Computed values

α-cristobalite SiO₂(101) with 4.9 Q³ silanols/nm², surface O atom (bonded to Si, and to Hf of the adsorbate; 0.4 Å below the adsorbate-free surface's top heavy atom) beside the adsorbed product of the step Hf-O-H* + SiCl4 → Hf-O-SiCl3* + HCl (earlier: HfCl4 binds at O-H and loses Cl as HCl, then H2O replaces the grafted group's Cl with OH, releasing HCl (three times)), surface coverage 0.61 nm⁻² by PBEsol ΔSCF on r2SCAN+rVV10 geometries (remark: its lab check passed, but had no case like this; the product may have lower forms) → EB(O 1s) (adsorbate-free surface E_vac = 0, calibrated to one experimental line) 537.27 eV, ΔEB(O 1s) relative to the substrate line -0.67 eV